When the reaction cyclo[CCH(O)CHCHCH]* → cyclo[CCCH(O)CHCH]* + H* on Ru(10-15) is calculated with harmonic transition-state theory on RPBE//rev-vdW-DF2, the log10 of the forward rate constant in s⁻¹ at 200 °C is 9.5, the log10 of the forward rate constant in s⁻¹ at 300 °C is 10.2, the log10 of the forward rate constant in s⁻¹ at 400 °C is 10.7 and the log10 of the backward rate constant in site⁻¹ s⁻¹ at 300 °C and unit coverages is 7.0.
When CH3OH* dissociation to CH2OH* + H* at the (110) surface of molybdenum is calculated with harmonic transition-state theory on RPBE//rev-vdW-DF2, the log10 of the forward rate constant in s⁻¹ at 200 °C is 3.9, the log10 of the forward rate constant in s⁻¹ at 300 °C is 5.3, the log10 of the forward rate constant in s⁻¹ at 400 °C is 6.3, the log10 of the backward rate constant in site⁻¹ s⁻¹ at 300 °C and unit coverages is 2.7 and the log₁₀ of the surface reaction probability per collision from the gas phase at 300 °C is -8.7.